{"compound": "the gas-phase reaction Cu(acac)(C2Me2) → Cu(acac) + butyne", "system": "C2Me2: 2-butyne, acac: acetylacetonato, butyne: 2-butyne", "method": "ωB97M-V//PBE0-D3(BJ)", "remark": "this method missed its lab check", "bond dissociation enthalpy at 298 K [kJ/mol]": 147.5, "Gibbs energy of reaction at 298 K and 1 bar [kJ/mol]": 99, "Gibbs energy of reaction at 500 K and 1 bar [kJ/mol]": 63, "Gibbs energy of reaction at 700 K and 1 bar [kJ/mol]": 28}
{"compound": "tetragonal SrCd2Ge2", "space_group": "I4/mmm", "lab value": "a = 4.56, c = 11.63 Å (ThCr2Si2 type, X-ray diffraction)", "method": "r2SCAN", "lattice constant a [Å]": 4.536, "lattice constant c [Å]": 11.626}
{"compound": "C solute at the (10-11)[1-210] symmetrical tilt grain boundary in hcp Ru", "system": "Γ = 1/0.66 atoms/nm²", "method": "r2SCAN", "remark": "only its sign was checked against measurements", "Rice-Wang change in the work of separation per solute atom (negative if embrittling) (solute at its most stable site on either fracture surface) [eV]": -1.84, "change in the work of separation per area (solute at its most stable site on either fracture surface) [J/m²]": -0.45}
{"compound": "neutral Sr atom interacting with a neutral Sn atom in vacuum", "system": "lowest state identified, spin-unrestricted SCF", "method": "scalar-relativistic r2SCAN", "expectation value of S² (0.7 Å apart)": 6.01, "expectation value of S² (0.8 Å apart)": 0.00, "expectation value of S² (0.9 Å apart)": 0.00, "expectation value of S² (1 Å apart)": 0.00, "expectation value of S² (1.1 Å apart)": 0.00, "expectation value of S² (1.2 Å apart)": 0.00}
{"compound": "low-density amorphous InGaZnO4 (5.24 g/cm³)", "system": "Ga atom (bonded to 4 O; 2.99 Å from the defect) at interstitial H (charge -1; as a hydroxyl; nearest metals Zn at 2.5 Å, In at 2.7 Å, Zn at 2.7 Å, Ga at 3.0 Å and Zn at 3.2 Å)", "method": "HSE06 on r2SCAN geometries", "remark": "such values missed their lab check; a learned potential made the glass; metals trap two of the electrons, and in HSE06 such forms are almost never as stable as charge +1; includes a lasting rearrangement of the glass", "quadrupole coupling C_Q of ⁷¹Ga [MHz]": 26.5}
{"compound": "free sheet of graphene", "system": "etch step ClF3(g) → ClF2 (near the surface, with no covalent bond to it) + F (on 1 C), where the ClF2 is held as an anion (ClF3 breaking its Cl-F bond), 1.30 nm² surface cell", "method": "RPBE//r2SCAN+rVV10", "remark": "not checked against measurements", "activation barrier (from the start of the path) [eV]": 0.35, "transition-state energy (relative to the separated reactants) [eV]": 0.30, "reverse barrier [eV]": 0.40}
{"compound": "bixbyite indium(III) oxide", "space_group": "Ia-3", "system": "In-site vacancy (V_In), most stable geometry for each charge state", "method": "DD-r2SCAN", "remark": "its two charges lie on unlike sites or axes; not checked against measurements", "transition level above valence band (0/-3) [eV]": 2.51, "pressure coefficient of the transition level's height above the valence band (0/-3) [meV/GPa]": 14, "pressure coefficient of the transition level's depth below the conduction band (0/-3) [meV/GPa]": 22}
{"compound": "pristine TiN(100) compared to amorphous Si3N4 bearing NH2 (4.3 nm⁻²) and NH (4.3 nm⁻²)", "system": "initial uptake of (1-ethyl-1,4-cyclohexadiene)(ethylbenzene)ruthenium after the inhibitor bis(dimethylamino)dimethylsilane (100 Pa; a full layer wherever it stays), precursor pressure of 10 Pa", "method": "transition-state theory on r2SCAN+rVV10 (no better than guessing on published processes)", "remark": "this method missed its lab check on sticking probabilities; first steps on ideal surfaces, not a film's selectivity; one patch of a glass that a learned potential made; the slab has a lower form; this approach missed its lab check on selectivity; uptake on Si3N4 is rough; uptake on TiN(100) is rough", "log10 of the uptake rate on TiN(100) over that on Si3N4 (250 °C)": -9.4, "log10 of the uptake rate on TiN(100) over that on Si3N4 (350 °C)": 6.2}
{"compound": "tetragonal (P42/nmc) HfO2 with Sr on 6.25% of the cation sites and compensating vacancies on 3.12% of the O sites", "system": "clamped to the polar phase's (111) plane at -2% biaxial strain, in its own lowest orientation, one quasi-random Hf30Sr2O62 cell", "method": "r2SCAN+rVV10", "remark": "this method missed its lab check; the tetragonal cell is distorted, and is tetragonal only on average", "mean static permittivity (at fixed strain)": 26.3, "static permittivity normal to the film (at fixed strain, with its fourfold axis at about 55° to the film's normal)": 27.3, "lowest principal static permittivity (at fixed strain)": 23.8, "middle principal static permittivity (at fixed strain)": 27.1, "highest principal static permittivity (at fixed strain)": 28.1}
{"compound": "amorphous 4:1:1 indium-gallium-zinc oxide", "system": "O atom (neighbours Zn at 1.95 Å (which has 4 O), Zn at 1.99 Å (5 O), Zn at 2.13 Å (4 O), In at 2.14 Å (3 O); 3.32 Å from the defect) at an O vacancy holding one H (charge 0; as H on metal; the missing O was bonded to 1 In and 2 Ga; nearest metals In at 1.9 Å, Zn at 2.0 Å, In at 2.4 Å, In at 2.5 Å and Ga at 3.4 Å)", "method": "LAK on r2SCAN geometries", "remark": "a learned potential made the glass; the structure isn't a minimum in HSE06; this form is never the stable one in HSE06", "net s spin on the atom (in its PAW sphere) [electrons]": 0.004, "net p spin on the atom (in its PAW sphere) [electrons]": 0.059}
{"compound": "OH-terminated a-WO3 (4.1 OH/nm²) as a model for tungsten native oxide", "system": "reaction Hf(NMe2)4 → HfC8H24N4(H2)* (in which the surface's O-H bond parts, with what it took from the surface in brackets; Hf(NMe2)4 = tetrakis(dimethylamido)hafnium) at a full inhibitor layer of (dimethylamino)trimethylsilane (bound by SiMe3(NMe2) + H* → SiC3H9* + C2H7N; 2.7 per nm²), 1.46 nm² supercell", "method": "HSE06-D3(BJ)//r2SCAN+rVV10", "remark": "not checked against measurements; a higher saddle may lie on the way; from a constrained structure, not a true saddle; one patch of a glass that a learned potential made", "transition-state energy (relative to the separated reactants) [eV]": 2.24, "activation barrier (from the adsorbed state) [eV]": 3.00}
{"compound": "TiN(001)/a-Al2O3/TiN(001) (+5.2 O/nm²)", "system": "Ti atom (bonded to 1 O at 1.90 Å and 6 N at 2.10 to 2.35 Å; bonded to the added O; 4.3 Å into the electrode from the electrode's outer plane) at interstitial O (3.2 Å into the electrode from the electrode's outer plane) in a stack", "method": "r2SCAN", "remark": "one small model of the interface; the stack has a lower, rebuilt form", "Bader charge of Ti (ground state) [e]": 1.87}
{"compound": "neutral Sb atom interacting with a neutral Lu atom in vacuum", "system": "putative electronic ground state", "method": "scalar-relativistic r2SCAN", "energy of the next electron configuration found above the lowest (0.9 Å apart) [eV]": 0.80, "energy of the next electron configuration found above the lowest (1 Å apart) [eV]": 0.73, "energy of the next electron configuration found above the lowest (1.1 Å apart) [eV]": 0.24, "energy of the next electron configuration found above the lowest (1.2 Å apart) [eV]": 0.60, "energy of the next electron configuration found above the lowest (1.3 Å apart) [eV]": 0.67, "energy of the next electron configuration found above the lowest (1.4 Å apart) [eV]": 0.07}
{"compound": "an adlayer of CO on Si-terminated tetragonal WSi2(112)", "system": "1.24 nm² cell", "method": "r2SCAN+rVV10//rev-vdW-DF2", "remark": "not checked against measurements", "mean adsorption energy per adsorbate (negative if bound) (0.8 per nm²) [eV]": -0.82}
{"compound": "electron-induced loss of a singly charged chlorine cation from gas-phase HfF2Cl leaving neutral HfF2 and 2 free electrons", "method": "PBE0-D3(BJ)//ωB97X-D3(BJ)", "remark": "not checked against measurements; the spin-orbit correction may lower a closed shell slightly too much", "thermochemical threshold energy at 0 K [eV]": 18.21}
{"compound": "N atom transfer from adsorbed CH2N to the Si-terminated CoSi2(111) surface, leaving CH2*", "method": "RPBE//rev-vdW-DF2", "activation barrier from the adsorbed reactant [eV]": 2.00}